Computed values

compound	space group	case	method	V/N [Å^3/atom]
rhombohedral ZnHfP2	R3m	external pressure of 1 GPa	PBEsol	21.7